{"compound": "ordered Cs0.5Rb1.5S", "space_group": "P-4m2, no. 115", "method": "DFT-PBEsol", "elastic constant C13 [GPa]": 10.44, "elastic constant C33 [GPa]": 30.12, "elastic constant C44 [GPa]": 5.84, "Poisson's ratio (Hill average)": 0.313, "longitudinal speed of sound in a polycrystal [km/s]": 2.883, "transverse speed of sound in a polycrystal [km/s]": 1.504}
{"compound": "NaCu3Se2", "space_group": "P-3m1, no. 164", "method": "DFT-PBEsol", "elastic constant C13 [GPa]": 16.46, "elastic constant C33 [GPa]": 27.16, "elastic constant C44 [GPa]": 15.07, "Poisson's ratio (Hill average)": 0.271, "longitudinal speed of sound in a polycrystal [km/s]": 3.044, "transverse speed of sound in a polycrystal [km/s]": 1.705}
{"compound": "Ta2VNi", "space_group": "P4/mmm", "method": "DFT-PBEsol", "elastic constant C13 [GPa]": 164.4, "elastic constant C33 [GPa]": 299.6, "elastic constant C44 [GPa]": 66.54, "Poisson's ratio (Hill average)": 0.373, "longitudinal speed of sound in a polycrystal [km/s]": 4.705, "transverse speed of sound in a polycrystal [km/s]": 2.119}
{"compound": "BaPdGa", "space_group": "P-6m2, no. 187", "method": "DFT-PBEsol", "elastic constant C13 [GPa]": 36.33, "elastic constant C33 [GPa]": 52.89, "elastic constant C44 [GPa]": 10.97, "Drude plasma energy (mean over directions) [eV]": 4.538, "Drude plasma energy (in the basal plane) [eV]": 4.910, "Drude plasma energy (along c) [eV]": 3.683}
{"compound": "BaSn2Te3", "space_group": "P-3m1, no. 164", "method": "DFT-PBEsol", "elastic constant C13 [GPa]": 33.77, "elastic constant C33 [GPa]": 63.80, "elastic constant C44 [GPa]": 39.24, "Poisson's ratio (Hill average)": 0.262, "longitudinal speed of sound in a polycrystal [km/s]": 3.452, "transverse speed of sound in a polycrystal [km/s]": 1.960}
{"compound": "Cu2ZnCl4", "space_group": "P-42m", "method": "DFT (LDA)", "elastic constant C13 [GPa]": 33.26, "elastic constant C33 [GPa]": 48.99, "elastic constant C44 [GPa]": 21.40, "Poisson's ratio (Hill average)": 0.340, "longitudinal speed of sound in a polycrystal [km/s]": 3.688, "transverse speed of sound in a polycrystal [km/s]": 1.815}
{"compound": "Pb2ZnI6", "space_group": "P-31m, no. 162", "method": "rev-vdW-DF2", "elastic constant C13 [GPa]": 6.88, "elastic constant C33 [GPa]": 17.13, "elastic constant C44 [GPa]": 4.04, "Poisson's ratio (Hill average)": 0.305}
{"compound": "W5Fe", "space_group": "P4/mmm", "method": "DFT-PBEsol", "elastic constant C13 [GPa]": 211.0, "elastic constant C33 [GPa]": 473.4, "elastic constant C44 [GPa]": 117.0, "largest spin moment on one atom [μB]": 2.017, "Poisson's ratio (Hill average)": 0.312, "longitudinal speed of sound in a polycrystal [km/s]": 5.122}
{"compound": "CdLaAg2", "space_group": "R-3m", "method": "DFT-PBEsol", "elastic constant C13 [GPa]": 55.57, "elastic constant C33 [GPa]": 59.44, "elastic constant C44 [GPa]": 24.16, "Poisson's ratio (Hill average)": 0.355, "longitudinal speed of sound in a polycrystal [km/s]": 3.294, "transverse speed of sound in a polycrystal [km/s]": 1.562}
{"compound": "BaYIn2", "space_group": "P4/mmm, no. 123", "method": "DFT-PBEsol", "elastic constant C13 [GPa]": 31.64, "elastic constant C33 [GPa]": 68.98, "elastic constant C44 [GPa]": 32.84, "Poisson's ratio (Hill average)": 0.297}
{"compound": "InAl4P5", "space_group": "R3m", "method": "DFT-PBEsol", "elastic constant C13 [GPa]": 45.06, "elastic constant C33 [GPa]": 158.1, "elastic constant C44 [GPa]": 36.97, "Poisson's ratio (Hill average)": 0.280, "Vickers hardness (empirical estimate) [GPa]": 6.387, "longitudinal speed of sound in a polycrystal [km/s]": 6.875}
{"compound": "B5N2P2As", "space_group": "I-4m2, no. 119", "method": "GFN1-xTB (tight binding)", "elastic constant C13 [GPa]": 124.1, "elastic constant C33 [GPa]": 395.8, "elastic constant C44 [GPa]": 183.0, "Poisson's ratio (Hill average)": 0.192, "Vickers hardness (empirical estimate) [GPa]": 24.68, "longitudinal speed of sound in a polycrystal [km/s]": 10.72}